Computed values

With HSE06 hybrid DFT, we obtain for monoclinic Zr$_{6}$CN$_{4}$O (C2, monoclinic) (-3% isotropic strain within the (001) plane) a volume of 11.6 Å³ per atom. With rev-vdW-DF2, we obtain for monoclinic HgN$_{6}$ (P2$_{1}$/c, monoclinic) (+1.5% equibiaxial strain in (100), other strain components zero) (remark: doubtful) a mean electron effective mass of 6.71 electron masses.